The (010) surface of CaAu3Sn3 (P21/m) (4.7 Å film) was studied in HSE06 (remark: doubtful: it includes the strain energy of another functional's geometry), where its specific surface energy equals 0.6 J/m^2.

The (010) surface plane of CMo2NTi2 (Imm2) (8.4 Å film) was studied in PBEsol, where its specific surface energy equals 2.2 J/m^2.

Within r2SCAN+rVV10, neutral Ne in an interstitial position in Sn3Te4 (R-3m) (28-atom cell) (remark: doubtful) is found to have an average DOS within approximately ±0.4 eV of the Fermi level of 0.474 states/eV per atom.

Within SCAN+rVV10, Cu2GeSeTe2 (Imm2) is found to have a calculated electronic band gap of 0.0 eV.

The neutral Ga self-interstitial in Ga6Y (P4/nbm) (28-atom cell, Ga-rich) was studied in SevenNet-l3i5 (machine-learned potential), where its defect formation enthalpy ΔH_f equals 0.5 eV.

A (11-20) surface slab of CoIn2NiSb2 (about 9 Å thick ({110} on the underlying cubic axes), with Au for the outermost Co) was studied in PBEsol (remark: doubtful), where its electron work function equals 4.3 eV.

The (010) surface plane of Cu5MgSc6 (Cmmm) (20.8 Å film) was studied in HSE06, where its average DOS within approximately ±0.2 eV of the Fermi level equals 0.554 states/eV per atom.

Within HSE06, Si substituting for Ge in Zr5Ge3 (P63/mcm) (1 in 12) is found to have a ΔE_sub of 0.0 eV.

Within rVV10, a neutral vacancy on the Sb sublattice (site 3 of 4) in Sb8Se3 (C2/m) (44-atom cell, Se-rich) is found to have a defect formation enthalpy ΔH_f of 0.5 eV.

Within HSE06+D3(BJ), an ultrathin sheet of I3Ni (R-3) (1 layer) is found to have an electron work function of 6.2 eV.

Within PBEsol, the (110) surface plane of AgSe5Sn4 (I4/m) (13.0 Å film) is found to have a specific surface energy of 0.4 J/m^2.

Within r2SCAN, the (010) surface plane of AsHf (Cmcm) (9.7 Å film) is found to have an electron work function of 4.4 eV.

Within PBEsol, Cr2Se4Zn (Fd-3m) is found to have a max. atomic spin moment m_s of 2.745 μB. Experimentally, it has an ordered moment of 3 μB (for Cr, 4.2 K).

Within evGW0@r2SCAN, F on the O site (site 4 of 7) in Ge2Na2O7Zr (P-1) (1 in 14) is found to have a calculated energy gap between occupied and unoccupied states of 3.092 eV.

Within HSE03, the (10-10) surface of kotulskite (PdTe) (P63/mmc) (10.8 Å film) is found to have an average DOS within approximately ±0.2 eV of the Fermi level of 0.392 states/eV per atom.

Within PBEsol, Y on the Eu site in EuMg2Sb2 (P-3m1) (1 in 6) is found to have a ΔE_sub of 0.6 eV.

Po on the Te site in a sheet of Se6TeTi2 (1 in 5) was studied in mBEEF, where its E_vac − E_VBM equals 5.8 eV.

Hf on the Sc site (next to 3 In, 3 Sb and 2 Sc) in In3Sb3Sc10 (P-62m) (1 in 20) was studied in AM05, where its average DOS within approximately ±0.4 eV of the Fermi level equals 0.867 states/eV per atom.

Within PET-MAD-S 1.6 (machine-learned potential), Bi2GaIn (I-42d) is found to have a bulk modulus of 36 GPa.

Within PET-MAD-S 1.6 (machine-learned potential), AuCu2Pd4Sn (Amm2) is found to have a bulk modulus of 138 GPa.

Within PBEsol, the (11-20) surface of CoCu3In6 (P3m1) (6.7 Å film) is found to have a specific surface energy of 0.9 J/m^2.

The (110) surface of Sc3RuAg2 (P4/mmm) (9.2 Å film) was studied in PBEsol, where its average DOS within approximately ±0.2 eV of the Fermi level equals 0.887 states/eV per atom.

Within r2SCAN, AsSc3Te2 (C2/c) is found to have an average DOS within approximately ±0.4 eV of the Fermi level of 0.542 states/eV per atom.

Within PBEsol, the (11-20) surface plane of IrNiSrZn (R3m) (8.4 Å film) is found to have a calculated electronic band gap of 0.0 eV.